Computed values

Task: estimate the r2SCAN+rVV10//rev-vdW-DF2 result for HBr adsorbed on Mo(321) precovered with 6.3 Br per nm² (1.11 nm² cell) (remark: the same calculation in rev-vdW-DF2 missed its lab check on clean surfaces).
Answer: adsorption energy ΔE$_{ads}$ (exothermic negative) -0.25 eV

Q: What does RPBE//rev-vdW-DF2 give for RhF$_6$ adsorbed on Zn-precovered Rh(111) with 15.9 Zn atoms per nm² (1.01 nm² cell) (remark: the same calculation in rev-vdW-DF2 missed its lab check on clean surfaces; it may split as it lands)?
A: The adsorption energy ΔE$_{ads}$ (exothermic negative) is -3.88 eV.

Task: estimate the r2SCAN+rVV10//rev-vdW-DF2 result for HI* on Si-terminated tetragonal WSi$_2$(112) with Cl* preadsorbed at 4.8 nm⁻² (1.24 nm² cell) (remark: the same calculation in rev-vdW-DF2 missed its lab check on clean surfaces).
Answer: adsorption energy ΔE$_{ads}$ (exothermic negative) -0.18 eV

Task: estimate the rev-vdW-DF2 result for cyclo[C(CH$_3$)CH$_2$CH$_2$CH$_2$CH] on the Al-terminated D0₂₃-ZrAl$_3$ (110) facet (remark: this method missed its lab check).
Answer: adsorption energy ΔE$_{ads}$ (exothermic negative) -0.90 eV and reaction energy of formation from gaseous CH$_4$ and gaseous H$_2$ 4.35 eV

Task: estimate the rev-vdW-DF2 result for Ir(CH$_2$CHCH$_2$)$_3$ adsorbed on NH-precovered Ir(111) with 3.7 NH per nm² (1.61 nm² cell) (remark: this method missed its lab check on clean surfaces; the layer rearranges into a lower form than its reference; the search may have missed a lower arrangement of the layer).
Answer: adsorption energy ΔE$_{ads}$ (exothermic negative) -0.75 eV

Q: What does optB88-vdW//rev-vdW-DF2 give for Co(iPr-dad)2 adsorbed on Si-terminated CoSi2(111) precovered with 5.4 Cl per nm² (1.49 nm² cell, iPr-dad: 1,4-diisopropyl-1,4-diazabutadiene) (remark: the same calculation in rev-vdW-DF2 missed its lab check on clean surfaces)?
A: The adsorption energy ΔE$_{ads}$ (exothermic negative) is -2.67 eV and the weakening of adsorption relative to the clean surface (positive if weaker) is -0.97 eV.

Task: estimate the r2SCAN+rVV10//rev-vdW-DF2 result for RuCp2 adsorbed on Ru(10-15) precovered with 8.9 NH per nm² (1.69 nm² cell) (remark: the same calculation in rev-vdW-DF2 missed its lab check on clean surfaces).
Answer: adsorption energy ΔE$_{ads}$ (exothermic negative) -1.04 eV

Q: What does optB88-vdW//rev-vdW-DF2 give for the AlI$_3$ adsorbate on the Al$_3$Sc(111) slab with mixed Al–Sc termination and a pre-existing Br adlayer of 7.7 atoms/nm² (1.16 nm² cell) (remark: the same calculation in rev-vdW-DF2 missed its lab check on clean surfaces)?
A: The adsorption energy ΔE$_{ads}$ (exothermic negative) is -0.85 eV.

Task: estimate the r2SCAN+rVV10//rev-vdW-DF2 result for MoF$_5$* on Si-terminated tetragonal MoSi$_2$(112) with I* preadsorbed at 5.6 nm⁻² (1.24 nm² cell) (remark: the same calculation in rev-vdW-DF2 missed its lab check on clean surfaces; the surface itself rearranges; the layer rearranges into a higher form than its reference, and a lower one may exist; the search may have missed a lower arrangement of the layer).
Answer: adsorption energy ΔE$_{ads}$ (exothermic negative) -1.41 eV

Q: What does RPBE-D3//r2SCAN+rVV10 give for Mo(CO)6 on fluorinated anatase-phase TiO2(101) with terminal and bridging F densities of 5.2 and 5.2 nm⁻² (intact molecule, surface coverage 0.86 nm^-2) (remark: not checked against measurements; the gap nearly closes, so it's sensitive to the cell and method)?
A: The adsorbate binding energy E$_b$ (more negative = stronger binding) is -0.44 eV.

Task: estimate the r2SCAN+rVV10//rev-vdW-DF2 result for CH$_3$CHCH$_2$ on δ-Ni$_2$Si(100) in the b < a < c setting, Ni-terminated, precovered with Si (13.4 nm⁻²) (1.05 nm² cell) (remark: the same calculation in rev-vdW-DF2 missed its lab check on clean surfaces; the surface itself rearranges).
Answer: adsorption energy ΔE$_{ads}$ (exothermic negative) -2.06 eV and weakening of adsorption relative to the clean surface (positive if weaker) -0.51 eV

Q: What does r2SCAN+rVV10 give for SiH$_3$(NiPr$_2$) on GaN(0001) terminated by a 3:1 mix of NH$_2$ and NH$_3$ on the top Ga atoms (coverage 0.95 per nm², intact) (remark: not checked against measurements; the slab has an unscreened polarization field)?
A: The adsorbate binding energy E$_b$ (more negative = stronger binding) is -0.56 eV.